Simulation summary

Formula, Space group, Functional, Tuned share of exact exchange at short range [%], Spread of the Wannier function that it's tuned on [Å²]
rutile-type zirconia, "P42/mnm, tetragonal", an optimally tuned hybrid (PBE-based), 25.4, 1.15
AlCdSbTe, "R3m, rhombohedral", an optimally tuned hybrid (PBE-based), 28.8, 4.02
InLuO3, "R-3, rhombohedral", an optimally tuned hybrid (PBE-based), 25.4, 1.13
AlCuGeTe4, "I-4, tetragonal", an optimally tuned hybrid (PBE-based), 29.8, 3.17
ZnBa2TeO6, "Fm-3m, cubic", an optimally tuned hybrid (PBE-based), 24.4, 1.32
Al5As3S3, "Pmm2, orthorhombic", an optimally tuned hybrid (PBE-based), 31.0, 2.90
TaCu3Te2S2, "Cmm2, orthorhombic", an optimally tuned hybrid (PBE-based), 26.2, 3.32
K2GeTe4, "P21/c, monoclinic", an optimally tuned hybrid (PBE-based), 39.2, 3.02
cubic zinc sulfide, -, an optimally tuned hybrid (PBE-based), 31.0, 3.06
GaMgF5, "C2221, orthorhombic", an optimally tuned hybrid (PBE-based), 44.4, 0.60
Ga2TeS2, "I41md, tetragonal", an optimally tuned hybrid (PBE-based), 34.7, 3.03
Cd2Hg2MgTe5, "Cm, monoclinic", an optimally tuned hybrid (PBE-based), 30.5, 3.83
Sc2MoO6, P42/mnm, an optimally tuned hybrid (PBE-based), 20.2, 1.20
cesium strontium iodide (CsSrI3), "Cmcm, orthorhombic", an optimally tuned hybrid (PBE-based), 51.7, 2.57
barium magnesium fluoride (BaMgF4), "Cmc21, orthorhombic", an optimally tuned hybrid (PBE-based), 45.7, 0.79
monoclinic indium niobate, -, an optimally tuned hybrid (PBE-based), 22.2, 1.15
AgAlSiTe4, I-4, an optimally tuned hybrid (PBE-based), 32.4, 3.22
Mg4GeSi, "R-3m, rhombohedral", an optimally tuned hybrid (PBE-based), 21.0, 4.52
BeSiAsP, "Cc, monoclinic", an optimally tuned hybrid (PBE-based), 26.6, 3.03
Sr4SeS3, "C2/m, monoclinic", an optimally tuned hybrid (PBE-based), 36.4, 2.27
corundum-type Nb2Mg4O9, -, an optimally tuned hybrid (PBE-based), 28.8, 0.93
MgCu2SiS4, "I-42m, tetragonal", an optimally tuned hybrid (PBE-based), 25.0, 3.64
chalcopyrite zinc germanium phosphide, -, an optimally tuned hybrid (PBE-based), 21.5, 3.05
GaIn3P4, "P-43m, cubic", an optimally tuned hybrid (PBE-based), 21.8, 3.61
AlZnAsSe, "Pmm2, orthorhombic", an optimally tuned hybrid (PBE-based), 31.6, 3.37
BaSHBr, "P63mc, hexagonal", an optimally tuned hybrid (PBE-based), 40.5, 4.89
ZrGe2O6, "P-31m, trigonal", an optimally tuned hybrid (PBE-based), 26.1, 0.92
InMg2AgSe4, "Cm, monoclinic", an optimally tuned hybrid (PBE-based), 33.6, 2.38
Hf2Zn3O7, "Cmc21, orthorhombic", an optimally tuned hybrid (PBE-based), 26.2, 1.06
CuGe12Si16P3, "P1, triclinic", an optimally tuned hybrid (PBE-based), 18.1, 3.39
ZnCdSi2P4, "I-4, tetragonal", an optimally tuned hybrid (PBE-based), 23.0, 3.07
AgSbS16F6, "C2/c, monoclinic", an optimally tuned hybrid (PBE-based), 39.4, 6.68